Formula, Space group, Method, Remark, Elastic constant C11 [GPa], Elastic constant C12 [GPa], Elastic constant C13 [GPa], Elastic constant C33 [GPa], Elastic constant C44 [GPa]
Al₂InNAs₂, P3m1, PET-OMAD-S (machine-learned potential), -, 80.38, 81.54, 51.31, 178.4, 28.10
SnPt₂Y, Fm3̄m, PET-MAD-S 1.6 (machine-learned potential), -, -77.89, 309.6, 114.2, 118.2, -228.8
W₂NbZrGe₂, P4mm, GGA-PBEsol, doubtful: the cell is unstable against strain in DFT, 211.8, 270.9, 120.1, 371.4, 76.44
Al₂CuKSe₄, I4̄, PET-MAD-S 1.6+D3(BJ) (machine-learned potential), -, 82.88, 45.87, 39.74, 34.50, 15.49